| crystal | case | theory | remark | result |
|---|---|---|---|---|
| unsupported (001) nanosheet comprising 6 cationic layers of m-Hf0.5Zr0.5O2 (P21/c) | alternating Hf and Zr planes, -3% biaxial strain, clean surfaces | HSE06 on r2SCAN+rVV10 geometries | this method missed its lab check; the k-mesh can miss a band edge | ionisation energy from the bulk band edge (face with the higher vacuum level) 8.78 eV; IE from the bulk valence band edge (lower-E_vac face) 8.68 eV |
| free-standing (100) slab of tetragonal (P42/nmc) HfO2 with 7 cation layers | pristine surface, indexed using lattice parameters 3.6, 3.6 and 5.2 Å | HSE06 on r2SCAN+rVV10 geometries | this method missed its lab check; the k-mesh can miss a band edge | ionisation potential from the bulk valence band maximum averaged over the two faces 6.83 eV |